First-principles data

According to r2SCAN meta-GGA, orthorhombic Zr₃CuAu₅Al₃ intermetallic (space group Imm2) has a lowest Γ-point phonon frequency excluding acoustic modes (imaginary reported as negative) of 17.64 cm-1.